DFT results

Pt₂AuTe₆ in P3̄1m by HISS+SOC → mean density of states in a window of roughly ±0.2 eV centred on EF 0.352 states/eV per atom
Hf₄Ti₂SiGe₃ in Amm2, ε_[100] = -2.4%, uniaxial by PBEsol → mean density of states in a window of roughly ±0.2 eV centred on EF 0.830 states/eV per atom, energy difference ΔE with respect to the unstrained lattice 4.722 meV per atom, σ (uniaxial, tension positive) -3.717 GPa
MoPt4Ni3 in I4/mmm, at 6 GPa by GAM → mean density of states in a window of roughly ±0.2 eV centred on EF 1.319 states/eV per atom
Sr₂WO₄ in I4/mmm by vdW-DF3-opt2 → mean density of states in a window of roughly ±0.2 eV centred on EF 0.333 states/eV per atom
AuSn₂Te₃ in Immm by r²SCAN → mean density of states in a window of roughly ±0.2 eV centred on EF 0.379 states/eV per atom
ZrW2NbC4 in C2/m, +2.4% biaxial strain in the (001) plane by PBEsol → mean density of states in a window of roughly ±0.2 eV centred on EF 0.315 states/eV per atom, energy difference ΔE with respect to the unstrained lattice 26.23 meV per atom, average in-plane stress (tensile positive) 15.41 GPa
MnNi₅ in P6̄2m, biaxially strained by -1.5% in the (0001) plane by HSE06 → mean density of states in a window of roughly ±0.2 eV centred on EF 0.369 states/eV per atom, spin polarisation in the vicinity of the Fermi level -38.35 %, max. atomic spin moment ms 4.006 Bohr magnetons
ZrAgAl in P-62m, on the lattice of ZrPtAl by OFR2 (remark: doubtful: it relaxed to a cell whose proportions differ from the given one's by over 8%) → mean density of states in a window of roughly ±0.2 eV centred on EF 0.510 states/eV per atom
theta-Al₂Cu in I4/mcm, under biaxial strain of +2.4% in the (100) plane, other dimensions fixed by BEEF-vdW → mean density of states in a window of roughly ±0.2 eV centred on EF 0.353 states/eV per atom
Nb5W4Cr in P4/mmm by N12 → mean density of states in a window of roughly ±0.2 eV centred on EF 0.754 states/eV per atom
Ti₃Ru in Fm3̄m by r2SCAN+SOC → mean density of states in a window of roughly ±0.2 eV centred on EF 0.694 states/eV per atom, max. atomic spin moment ms 1.236 Bohr magnetons, maximum absolute site-resolved orbital moment m_orb 0.020 Bohr magnetons
C15 ZrZn₂ by WC → mean density of states in a window of roughly ±0.2 eV centred on EF 1.265 states/eV per atom
Zr₂CoRh in Cmmm by PBEsol → mean density of states in a window of roughly ±0.2 eV centred on EF 0.907 states/eV per atom
Sr2PtCu in P63/mmc, +3% biaxial strain in the (0001) plane by PBEsol → mean density of states in a window of roughly ±0.2 eV centred on EF 0.665 states/eV per atom, energy difference ΔE with respect to the unstrained lattice 17.03 meV per atom, average in-plane stress (tensile positive) 2.755 GPa
LaYNi₄Si₄ in Cmmm by HISS → mean density of states in a window of roughly ±0.2 eV centred on EF 0.415 states/eV per atom
MnP-type iridium monosilicide in Pnma by N12-SX → mean density of states in a window of roughly ±0.2 eV centred on EF 0.249 states/eV per atom
Mg₂HfPb in P4/mmm, under +6.75% shear between [100] and [001] by HSE06 → mean density of states in a window of roughly ±0.2 eV centred on EF 0.364 states/eV per atom, mean Fermi velocity ⟨vF⟩ 6.865 10⁵ m/s, energy difference ΔE with respect to the unstrained lattice 14.45 meV per atom, shear stress 3.101 GPa
HfNbSeTe₃ in Pm by LDA → mean density of states in a window of roughly ±0.2 eV centred on EF 0.538 states/eV per atom
Au₅PbGe in P4/mmm by r²SCAN → mean density of states in a window of roughly ±0.2 eV centred on EF 0.317 states/eV per atom, second-order elastic constant C11 110.0 GPa, second-order elastic constant C12 91.29 GPa, second-order elastic constant C13 90.11 GPa, second-order elastic constant C33 126.9 GPa, second-order elastic constant C44 -1.92 GPa
MnRuNi₂Al₄ in P4/mmm by PBEsol+SOC → mean density of states in a window of roughly ±0.2 eV centred on EF 0.519 states/eV per atom, max. atomic spin moment ms 2.232 Bohr magnetons, maximum absolute site-resolved orbital moment m_orb 0.052 Bohr magnetons
Fe3Al in Fm-3m, -3.6% uniaxial strain along [111] by LDA → mean density of states in a window of roughly ±0.2 eV centred on EF 1.206 states/eV per atom, mean Fermi velocity ⟨vF⟩ 1.516 10⁵ m/s, spin polarisation in the vicinity of the Fermi level 53.20 %, max. atomic spin moment ms 2.097 Bohr magnetons; vs measured: unstrained Fe3Al (D03, Fm-3m): ordered moment 1.46 μB (for Fe, Fe1 site)
argentic fluoride in Immm, biaxially strained by +4.5% in the (010) plane by PBEsol+D3(BJ) → mean density of states in a window of roughly ±0.2 eV centred on EF 0.746 states/eV per atom, mean Fermi velocity ⟨vF⟩ 1.887 10⁵ m/s
MoNi₅Al₄ in P4/mmm, under biaxial strain of +1.5% in the (001) plane, other dimensions fixed by PBEsol → mean density of states in a window of roughly ±0.2 eV centred on EF 0.633 states/eV per atom, energy difference ΔE with respect to the unstrained lattice 6.025 meV per atom, average in-plane stress (tensile positive) 5.600 GPa
PdPtSi₂ in P4mm, +1% axial strain along [100] at fixed cross-section by HSE03 → mean density of states in a window of roughly ±0.2 eV centred on EF 0.150 states/eV per atom, mean Fermi velocity ⟨vF⟩ 8.759 10⁵ m/s, energy difference ΔE with respect to the unstrained lattice 0.832 meV per atom, σ (uniaxial, tension positive) 1.950 GPa
barium iridium trioxide in P6₃/mmc by r2SCAN+rVV10 → mean density of states in a window of roughly ±0.2 eV centred on EF 0.462 states/eV per atom
Hf₂Nb₂Ge₃ in R3̄m by WC → mean density of states in a window of roughly ±0.2 eV centred on EF 0.388 states/eV per atom
AlB2-type titanium diboride by PBEsol → mean density of states in a window of roughly ±0.2 eV centred on EF 0.135 states/eV per atom, Hill shear modulus 270.1 GPa, Young's modulus (Voigt–Reuss–Hill average) 605.0 GPa, second-order elastic constant C11 676.0 GPa, second-order elastic constant C12 71.19 GPa, second-order elastic constant C13 110.8 GPa; vs measured: shear modulus 238 GPa (typical polycrystalline ceramic, density 4.48 g/cm3), Young's modulus 570 GPa (ceramic, commercial tile, manufacturer's static value), C11 690 GPa (hexagonal, single crystal, 298 K), C12 48 GPa (single crystal, dynamic resonance), C13 93 GPa (single crystal, dynamic resonance)
NbIr in P4/mmm, biaxially strained by -1.6% in the (100) plane by LDA → mean density of states in a window of roughly ±0.2 eV centred on EF 0.796 states/eV per atom, mean Fermi velocity ⟨vF⟩ 6.258 10⁵ m/s
OsRuFe₂P₄ in Pm by optB86b-vdW → mean density of states in a window of roughly ±0.2 eV centred on EF 0.462 states/eV per atom, spin polarisation in the vicinity of the Fermi level -29.67 %, max. atomic spin moment ms 0.228 Bohr magnetons
Gd₄BiSbN₄ in P4/mmm, constrained to the Gd₄BiSbO₄ lattice by HISS → mean density of states in a window of roughly ±0.2 eV centred on EF 0.315 states/eV per atom, spin polarisation in the vicinity of the Fermi level 65.28 %, max. atomic spin moment ms 6.915 Bohr magnetons
LiScTaCoCu₂Al₃ in Pm by r2SCAN+SOC → mean density of states in a window of roughly ±0.2 eV centred on EF 0.651 states/eV per atom
Mn₂Ir₂Co₂GaSi in P4̄m2, biaxially strained by +1.5% in the (001) plane by PBEsol → mean density of states in a window of roughly ±0.2 eV centred on EF 0.376 states/eV per atom, spin polarisation in the vicinity of the Fermi level 94.16 %, max. atomic spin moment ms 3.270 Bohr magnetons, energy difference ΔE with respect to the unstrained lattice 3.966 meV per atom, average in-plane stress (tensile positive) 3.562 GPa